Simulation summary

Q: What does ωB97X-V give for the precursor complex in the gas-phase ligand metathesis of WHBr$_4$ with BH$_3$ giving WH$_2$Br$_3$ and BH$_2$Br (doublet spin state)?
A: The W-Br distance (bond that the reaction breaks) is 2.45 Å, the W-Br Mayer bond order (bond that the reaction breaks) is 1.18, the B-H distance (bond that the reaction breaks) is 1.31 Å, the B-H Mayer bond order (bond that the reaction breaks) is 0.51, the W-H distance (bond that the reaction forms) is 1.86 Å and the W-H Mayer bond order (bond that the reaction forms) is 0.41.